Calculated properties

Crystal; System; Theory; Remark; Result
bare (010) β-Ga2O3; "surface Ga atom (bonded to 4 O, and to Cl of the adsorbate; 0.3 Å below the adsorbate-free surface's top heavy atom) beside intact adsorbed MoO2Cl2, areal coverage of 0.73 per square nanometer"; PBEsol ΔSCF on r2SCAN+rVV10 geometries; "its lab check passed, but had no case like this; the surface is metastable, as it has a lower form; its calibration, in a metal, may not carry over; at best metastable, as a reacted form is lower"; E_B(Ga 2p3/2) (adsorbate-free surface E_vac = 0, calibrated to one experimental line) 1122.88 eV
bare In0.5Ga0.5As(110); "surface Ga atom (bonded to 3 As, and to Cl of the adsorbate; 0.6 Å below the adsorbate-free surface's top heavy atom) beside intact adsorbed HfCl4, coverage 0.69 per nm²"; r2SCAN ΔSCF on r2SCAN+rVV10 geometries; "its lab check passed, but had no case like this; the alloy is an ordered stand-in; its calibration, in a metal, may not carry over"; E_B(Ga 2p3/2) (adsorbate-free surface E_vac = 0, calibrated to one experimental line) 1121.84 eV
amorphous InGaZnO4 bearing 6.9 OH groups per square nanometer; "surface Ga atom (bonded to 3 O, and to N of the adsorbate; 1.0 Å below the adsorbate-free surface's top heavy atom) beside the adsorbed product of the step O-Ta(NMe2)4* + H2O → O-Ta(NMe2)3(OH)* + HNMe2 (earlier: Ta(NMe2)5 binds at O-H and loses NMe2 as HNMe2), areal coverage of 0.86 per square nanometer"; r2SCAN ΔSCF on r2SCAN+rVV10 geometries; "its lab check passed, but had no case like this; one small patch, and a learned potential made the glass; the surface is metastable, as it has a lower form; its calibration, in a metal, may not carry over; the product may have lower forms"; E_B(Ga 2p3/2) (adsorbate-free surface E_vac = 0, calibrated to one experimental line) 1121.93 eV
clean (111) surface of iridium; "Ga atom (in C2H5Ga; bonded to C, and to 3 Ir of the surface) of reacted GaEt3 (split into C2H5Ga (on Ir) and 2 × C2H5 (on Ir)), areal coverage of 0.98 per square nanometer"; PBEsol ΔSCF on r2SCAN+rVV10 geometries; "its lab check passed, but had no case like this; its calibration, in a metal, may not carry over; other products may be lower"; E_B(Ga 2p3/2) (E_F = 0, calibrated to one experimental line) 1116.07 eV
clean GaAs(110); "surface Ga atom (bonded to 3 As, and to Cl of the adsorbate; 0.4 Å below the adsorbate-free surface's top heavy atom; one of 2 alike) beside intact adsorbed TiCl4, areal coverage of 0.74 per square nanometer"; r2SCAN ΔSCF on r2SCAN+rVV10 geometries; "its lab check passed, but had no case like this; its calibration, in a metal, may not carry over"; E_B(Ga 2p3/2) (adsorbate-free surface E_vac = 0, calibrated to one experimental line) 1122.16 eV
clean GaN(10-10); "surface Ga atom (bonded to 3 N, and to N of the adsorbate; level with the adsorbate-free surface's top heavy atom) beside intact adsorbed NH3, areal coverage of 1.01 per square nanometer"; r2SCAN ΔSCF on r2SCAN+rVV10 geometries; "its lab check passed, but had no case like this; its calibration, in a metal, may not carry over"; E_B(Ga 2p3/2) (adsorbate-free surface E_vac = 0, calibrated to one experimental line) 1121.92 eV
hydroxylated α-Al2O3(0001) surface with 15.3 bridging OH groups per nm²; Ga atom (bonded to 3 Br, and to O of the surface) of intact adsorbed GaBr3, areal coverage of 0.73 per square nanometer; r2SCAN ΔSCF on r2SCAN+rVV10 geometries; "its lab check passed, but had no case like this; its calibration, in a metal, may not carry over"; E_B(Ga 2p3/2) (adsorbate-free surface E_vac = 0, calibrated to one experimental line) 1123.09 eV
OH-terminated m-HfO2(-111) (terminal OH: 2.3 nm⁻², bridging OH: 2.3 nm⁻²); "Ga atom (in C4H10Ga; bonded to 2 C, and to 2 O of the surface) of the adsorbed product of the step O-H* + GaEt3 → O-GaEt2* + C2H6, areal coverage of 0.76 per square nanometer"; r2SCAN ΔSCF on r2SCAN+rVV10 geometries; "its lab check passed, but had no case like this; its calibration, in a metal, may not carry over; the product may have lower forms"; E_B(Ga 2p3/2) (adsorbate-free surface E_vac = 0, calibrated to one experimental line) 1121.77 eV